Simulation summary

optB86b-vdW predicts that a bilayer of PtSSe (S-Pt-Se from the bottom) on PtSSe (Se-Pt-S from the bottom) in AcB CbA stacking (sites lettered from the bottom, anions in capitals) (remark: not checked against measurements) has an interlayer C-mode frequency (rigid-layer approximation) of 12.0 cm^-1 and a rigid-layer breathing mode frequency of 28.9 cm^-1.